With r2SCAN-D4//ωB97X-D3(BJ), we obtain for the gas-phase dissociative electron attachment e⁻ + CF3COMe → CF3⁻ + CH3CO (parent molecule: 1,1,1-trifluoroacetone) (remark: not checked against measurements) a 0 K thermochemical limit for the reaction of 1.81 eV.
With PBE0-D3(BJ)//ωB97X-D3(BJ), we obtain for the gas-phase ion-pair formation e⁻ + Ir(acac)(C2H4) → Ir(C2H4)⁺ + acac⁻ + e⁻ (acac: acetylacetonato) (remark: not checked against measurements) a 0 K thermochemical limit for the reaction of 8.48 eV.
Calculations on the gas-phase dissociative ionization e⁻ + BrF4 → BrF3 + F⁺ + 2 e⁻ with B2GP-PLYP-D3(BJ)//ωB97X-D3(BJ) (remark: not checked against measurements) yield a 0 K thermochemical limit for the reaction of 18.41 eV.
With r2SCAN-D4//ωB97X-D3(BJ), we obtain for the gas-phase dissociative electron attachment e⁻ + HfCl(OMe) → HfCl⁻ + OCH3 (remark: not checked against measurements; the spin-orbit correction may lower a closed shell slightly too much) a 0 K thermochemical limit for the reaction of 4.68 eV.